DFT results

crystal	method	remark	result
film of magnesium chloride (0001) (P3̄m1) on CaCd₂Sb₂(0001) (P3̄m1)	r2SCAN+rVV10	-	work of interfacial separation 0.216 J m⁻²; shortest distance across the interface 3.26 Å; interface dipole (ID) -0.406 eV
film of titanium nitride (100) (Fm3̄m) on rubidium telluride (111) (Fm3̄m)	r2SCAN+rVV10	this method failed a lab check: work of separation	work of interfacial separation 0.299 J m⁻²
film of copper disulfide (110) (Pa3̄) on potassium telluride (110) (Fm3̄m)	r2SCAN+rVV10	this method failed a lab check: work of separation	work of interfacial separation 0.736 J m⁻²
film of lead fluorobromide (001) (P4/nmm) on KHoS₂(101̄4) (R3̄m)	r2SCAN+rVV10	-	work of interfacial separation 0.483 J m⁻²; shortest distance across the interface 2.95 Å; interface dipole (ID) 0.894 eV
film of magnesium oxide (100) (Fm3̄m) on KErS₂(0001) (R3̄m), lattice match 2	r2SCAN+rVV10	-	work of interfacial separation 0.159 J m⁻²; shortest distance across the interface 3.60 Å; interface dipole (ID) 0.107 eV
film of zinc fluoride (100) (P4₂/mnm) on beryllium telluride (110) (F4̄3m)	r2SCAN+rVV10	-	work of interfacial separation 1.17 J m⁻²; shortest distance across the interface 1.51 Å; interface dipole (ID) -0.0974 eV
film of Zr₃Ge(110) (P4₂/n) on magnesium(101̄0) (P6₃/mmc), lattice match 3	r2SCAN+rVV10	-	work of interfacial separation 2.27 J m⁻²; shortest distance across the interface 2.88 Å; contact potential difference (CPD) 0.162 eV
film of aluminum(111) (Fm3̄m) on magnesium telluride (112̄0) (P6₃mc)	r2SCAN+rVV10	this method failed a lab check: work of separation	work of interfacial separation 0.419 J m⁻²
film of magnesium chloride (0001) (P3̄m1) on hafnium triselenide (001) (P2₁/m)	r2SCAN+rVV10	-	work of interfacial separation 0.211 J m⁻²; shortest distance across the interface 3.56 Å; interface dipole (ID) -0.00364 eV
film of tungsten(100) (Im3̄m) on molybdenum disilicide (001) (I4/mmm), lattice match 2	r2SCAN+rVV10	-	work of interfacial separation 5.93 J m⁻²; shortest distance across the interface 2.66 Å; contact potential difference (CPD) -0.354 eV
vanadium(110)/yttrium orthosilicate (1̄11) (X2 oxyorthosilicate structure) stack	r2SCAN+rVV10	this method failed a lab check: a work of adhesion's change between two substrates	work of separation (WoS) 1.78 J m⁻²; W_adh (upper limit 2 × metal surface energy) 1.78 J m⁻²; contact angle θ 113 degrees
film of gallium nitride (101̄0) (P6₃mc) on zinc oxide (101̄0) (P6₃mc)	r2SCAN+rVV10	-	work of interfacial separation 3.27 J m⁻²; shortest distance across the interface 1.92 Å; interface dipole (ID) 0.168 eV
film of barium oxide (100) (Fm3̄m) on Ba₃P₂O₈(011̄5) (R3̄m)	r2SCAN+rVV10	-	work of interfacial separation 0.647 J m⁻²; shortest distance across the interface 2.48 Å; interface dipole (ID) -1.30 eV
film of gallium arsenide (110) (F4̄3m) on SrMg₂As₂(0001) (P3̄m1)	r2SCAN+rVV10	-	work of interfacial separation 0.659 J m⁻²; shortest distance across the interface 2.56 Å; interface dipole (ID) 1.07 eV
R-3c GaF3(01-12) on P2/c InTaO4(010)	r2SCAN+rVV10	-	work of interfacial separation 1.12 J m⁻²; shortest distance across the interface 1.96 Å; interface dipole (ID) 2.64 eV
film of barium sulfide (100) (Fm3̄m) on scandium nitride (100) (Fm3̄m)	r2SCAN+rVV10	-	work of interfacial separation 0.560 J m⁻²; shortest distance across the interface 2.91 Å; interface dipole (ID) -0.782 eV